Formula; Space group; Case; Functional; Remark; Result
Ca4Al2Si2O11; #5; conduction-band electrons; HSE06+SOC; -; "Seebeck coefficient at 600 K and a carrier concentration of 1e+18 cm⁻³ -487 μV/K; Seebeck coefficient at 600 K and a carrier concentration of 1e+19 cm⁻³ -292 μV/K; Seebeck coefficient at 600 K and a carrier concentration of 1e+20 cm⁻³ -122 μV/K"
Cu2ScGaO4; P-3m1; holes; r2SCAN+SOC; The undoped crystal's own electrons and holes change the coefficient by 10 μV/K or more up to 10¹⁸ per cm³ at 900 K, and the second set's often at heavier doping and lower temperature too. Those values hang on the gap, and on giving electrons and holes the same relaxation time. r2SCAN usually makes a gap too narrow. HSE06 gives these bands a gap of 2.50 eV; "Seebeck coefficient at 600 K and a carrier concentration of 1e+18 cm⁻³ 860 μV/K; Seebeck coefficient at 600 K and a carrier concentration of 1e+19 cm⁻³ 662 μV/K; Seebeck coefficient at 600 K and a carrier concentration of 1e+20 cm⁻³ 463 μV/K; Seebeck coefficient at 600 K and a carrier concentration of 1e+21 cm⁻³ 264 μV/K"
Cu2BeSnS4; #121; conduction-band electrons; HSE06+SOC; -; "Seebeck coefficient at 600 K and a carrier concentration of 1e+18 cm⁻³ -466 μV/K; Seebeck coefficient at 600 K and a carrier concentration of 1e+19 cm⁻³ -281 μV/K; Seebeck coefficient at 600 K and a carrier concentration of 1e+20 cm⁻³ -158 μV/K; Seebeck coefficient at 600 K and a carrier concentration of 1e+21 cm⁻³ -57 μV/K"
YCuSeS; #156; conduction-band electrons; r2SCAN+SOC; -; "Seebeck coefficient at 600 K and a carrier concentration of 1e+18 cm⁻³ -752 μV/K; Seebeck coefficient at 600 K and a carrier concentration of 1e+19 cm⁻³ -554 μV/K; Seebeck coefficient at 600 K and a carrier concentration of 1e+20 cm⁻³ -356 μV/K; Seebeck coefficient at 600 K and a carrier concentration of 1e+21 cm⁻³ -164 μV/K"
norsethite barium magnesium carbonate; #166; p-type carriers; r2SCAN+SOC; -; "Seebeck coefficient at 600 K and a carrier concentration of 1e+18 cm⁻³ 693 μV/K; Seebeck coefficient at 600 K and a carrier concentration of 1e+19 cm⁻³ 495 μV/K; Seebeck coefficient at 600 K and a carrier concentration of 1e+20 cm⁻³ 299 μV/K; Seebeck coefficient at 600 K and a carrier concentration of 1e+21 cm⁻³ 124 μV/K"
MgZnS2; P-4m2; holes; r2SCAN+SOC; -; "Seebeck coefficient at 600 K and a carrier concentration of 1e+18 cm⁻³ 739 μV/K; Seebeck coefficient at 600 K and a carrier concentration of 1e+19 cm⁻³ 541 μV/K; Seebeck coefficient at 600 K and a carrier concentration of 1e+20 cm⁻³ 344 μV/K; Seebeck coefficient at 600 K and a carrier concentration of 1e+21 cm⁻³ 162 μV/K"
SnGe2O6; #15; conduction-band electrons; HSE06+SOC; -; "Seebeck coefficient at 600 K and a carrier concentration of 1e+18 cm⁻³ -449 μV/K; Seebeck coefficient at 600 K and a carrier concentration of 1e+19 cm⁻³ -255 μV/K; Seebeck coefficient at 600 K and a carrier concentration of 1e+20 cm⁻³ -94 μV/K"
calcium chromate (CaCrO4); #63; conduction-band electrons; r2SCAN+SOC; -; "Seebeck coefficient at 600 K and a carrier concentration of 1e+18 cm⁻³ -842 μV/K; Seebeck coefficient at 600 K and a carrier concentration of 1e+19 cm⁻³ -643 μV/K; Seebeck coefficient at 600 K and a carrier concentration of 1e+20 cm⁻³ -445 μV/K; Seebeck coefficient at 600 K and a carrier concentration of 1e+21 cm⁻³ -250 μV/K"
MgGaN; #129; p-type carriers; r2SCAN+SOC; The undoped crystal's own electrons and holes change the coefficient by 10 μV/K or more up to 10²¹ per cm³ at 300 K, up to 10²¹ at 600 K and up to 10²¹ at 900 K, and the second set's often at heavier doping and lower temperature too. Those values, of which some even have their sign reversed, hang on the overlap, and on giving electrons and holes the same relaxation time. r2SCAN can close a real gap; "Seebeck coefficient at 600 K and a carrier concentration of 1e+18 cm⁻³ -4 μV/K; Seebeck coefficient at 600 K and a carrier concentration of 1e+19 cm⁻³ -4 μV/K; Seebeck coefficient at 600 K and a carrier concentration of 1e+20 cm⁻³ -4 μV/K; Seebeck coefficient at 600 K and a carrier concentration of 1e+21 cm⁻³ -4 μV/K"
Ag2SiTe3; Cc; holes; HSE06+SOC; -; "Seebeck coefficient at 600 K and a carrier concentration of 1e+18 cm⁻³ 556 μV/K; Seebeck coefficient at 600 K and a carrier concentration of 1e+19 cm⁻³ 362 μV/K; Seebeck coefficient at 600 K and a carrier concentration of 1e+20 cm⁻³ 194 μV/K; Seebeck coefficient at 600 K and a carrier concentration of 1e+21 cm⁻³ 78 μV/K"
lithium metaplumbate (Li2PbO3); #15; p-type carriers; r2SCAN+SOC; -; "Seebeck coefficient at 600 K and a carrier concentration of 1e+18 cm⁻³ 864 μV/K; Seebeck coefficient at 600 K and a carrier concentration of 1e+19 cm⁻³ 666 μV/K; Seebeck coefficient at 600 K and a carrier concentration of 1e+20 cm⁻³ 468 μV/K; Seebeck coefficient at 600 K and a carrier concentration of 1e+21 cm⁻³ 270 μV/K"
Sr2IrTaO6; #12; p-type carriers; HSE06+SOC; -; "Seebeck coefficient at 600 K and a carrier concentration of 1e+18 cm⁻³ 801 μV/K; Seebeck coefficient at 600 K and a carrier concentration of 1e+19 cm⁻³ 603 μV/K; Seebeck coefficient at 600 K and a carrier concentration of 1e+20 cm⁻³ 405 μV/K; Seebeck coefficient at 600 K and a carrier concentration of 1e+21 cm⁻³ 209 μV/K"
half-Heusler TaPtGa; -; conduction-band electrons; r2SCAN+SOC; The undoped crystal's own electrons and holes change the coefficient by 10 μV/K or more up to 10¹⁸ per cm³ at 900 K, and the second set's often at heavier doping and lower temperature too. Those values hang on the gap, and on giving electrons and holes the same relaxation time. HSE06 gives these bands a gap of 1.49 eV; "Seebeck coefficient at 600 K and a carrier concentration of 1e+18 cm⁻³ -536 μV/K; Seebeck coefficient at 600 K and a carrier concentration of 1e+19 cm⁻³ -340 μV/K; Seebeck coefficient at 600 K and a carrier concentration of 1e+20 cm⁻³ -160 μV/K; Seebeck coefficient at 600 K and a carrier concentration of 1e+21 cm⁻³ -65 μV/K"
Cs3BAs2; C2/c; electrons; HSE06+SOC; -; "Seebeck coefficient at 600 K and a carrier concentration of 1e+18 cm⁻³ -613 μV/K; Seebeck coefficient at 600 K and a carrier concentration of 1e+19 cm⁻³ -416 μV/K; Seebeck coefficient at 600 K and a carrier concentration of 1e+20 cm⁻³ -227 μV/K; Seebeck coefficient at 600 K and a carrier concentration of 1e+21 cm⁻³ -69 μV/K"
Sr2Zn2O2TeSe; #156; conduction-band electrons; HSE06+SOC; -; "Seebeck coefficient at 600 K and a carrier concentration of 1e+18 cm⁻³ -415 μV/K; Seebeck coefficient at 600 K and a carrier concentration of 1e+19 cm⁻³ -226 μV/K; Seebeck coefficient at 600 K and a carrier concentration of 1e+20 cm⁻³ -78 μV/K"
barium trisulfide (BaS3); #18; conduction-band electrons; r2SCAN+SOC; -; "Seebeck coefficient at 600 K and a carrier concentration of 1e+18 cm⁻³ -532 μV/K; Seebeck coefficient at 600 K and a carrier concentration of 1e+19 cm⁻³ -336 μV/K; Seebeck coefficient at 600 K and a carrier concentration of 1e+20 cm⁻³ -156 μV/K; Seebeck coefficient at 600 K and a carrier concentration of 1e+21 cm⁻³ -60 μV/K"
Cd2OS; #8; conduction-band electrons; r2SCAN+SOC; The undoped crystal's own electrons and holes change the coefficient by 10 μV/K or more up to 10¹⁸ per cm³ at 900 K, and the second set's often at heavier doping and lower temperature too. Those values hang on the gap, and on giving electrons and holes the same relaxation time. r2SCAN usually makes a gap too narrow. HSE06 gives these bands a gap of 1.19 eV; "Seebeck coefficient at 600 K and a carrier concentration of 1e+18 cm⁻³ -310 μV/K; Seebeck coefficient at 600 K and a carrier concentration of 1e+19 cm⁻³ -142 μV/K; Seebeck coefficient at 600 K and a carrier concentration of 1e+20 cm⁻³ -48 μV/K"
barium titanate (BaTiO3); #11; p-type carriers; r2SCAN+SOC; -; "Seebeck coefficient at 600 K and a carrier concentration of 1e+18 cm⁻³ 757 μV/K; Seebeck coefficient at 600 K and a carrier concentration of 1e+19 cm⁻³ 559 μV/K; Seebeck coefficient at 600 K and a carrier concentration of 1e+20 cm⁻³ 362 μV/K; Seebeck coefficient at 600 K and a carrier concentration of 1e+21 cm⁻³ 176 μV/K"
In4Te3; Pnnm; electrons; HSE06+SOC; -; "Seebeck coefficient at 600 K and a carrier concentration of 1e+18 cm⁻³ -396 μV/K; Seebeck coefficient at 600 K and a carrier concentration of 1e+19 cm⁻³ -245 μV/K; Seebeck coefficient at 600 K and a carrier concentration of 1e+20 cm⁻³ -156 μV/K; Seebeck coefficient at 600 K and a carrier concentration of 1e+21 cm⁻³ -54 μV/K"
titanium dioxide-II; -; conduction-band electrons; HSE06+SOC; -; "Seebeck coefficient at 600 K and a carrier concentration of 1e+18 cm⁻³ -854 μV/K; Seebeck coefficient at 600 K and a carrier concentration of 1e+19 cm⁻³ -655 μV/K; Seebeck coefficient at 600 K and a carrier concentration of 1e+20 cm⁻³ -457 μV/K; Seebeck coefficient at 600 K and a carrier concentration of 1e+21 cm⁻³ -263 μV/K"
La5GaTe8; #82; conduction-band electrons; HSE06+SOC; -; "Seebeck coefficient at 600 K and a carrier concentration of 1e+18 cm⁻³ -531 μV/K; Seebeck coefficient at 600 K and a carrier concentration of 1e+19 cm⁻³ -338 μV/K; Seebeck coefficient at 600 K and a carrier concentration of 1e+20 cm⁻³ -181 μV/K; Seebeck coefficient at 600 K and a carrier concentration of 1e+21 cm⁻³ -106 μV/K"
ordered PbZr0.75Ti0.25O3; #8; p-type carriers; HSE06+SOC; -; "Seebeck coefficient at 600 K and a carrier concentration of 1e+18 cm⁻³ 657 μV/K; Seebeck coefficient at 600 K and a carrier concentration of 1e+19 cm⁻³ 459 μV/K; Seebeck coefficient at 600 K and a carrier concentration of 1e+20 cm⁻³ 267 μV/K; Seebeck coefficient at 600 K and a carrier concentration of 1e+21 cm⁻³ 112 μV/K"
Janus SnSeS; P3m1; electrons; HSE06+SOC; -; "Seebeck coefficient at 600 K and a carrier concentration of 1e+18 cm⁻³ -633 μV/K; Seebeck coefficient at 600 K and a carrier concentration of 1e+19 cm⁻³ -435 μV/K; Seebeck coefficient at 600 K and a carrier concentration of 1e+20 cm⁻³ -242 μV/K; Seebeck coefficient at 600 K and a carrier concentration of 1e+21 cm⁻³ -79 μV/K"
BaBi2O4; C2/m; electrons; r2SCAN+SOC; -; "Seebeck coefficient at 600 K and a carrier concentration of 1e+18 cm⁻³ -603 μV/K; Seebeck coefficient at 600 K and a carrier concentration of 1e+19 cm⁻³ -405 μV/K; Seebeck coefficient at 600 K and a carrier concentration of 1e+20 cm⁻³ -212 μV/K; Seebeck coefficient at 600 K and a carrier concentration of 1e+21 cm⁻³ -49 μV/K"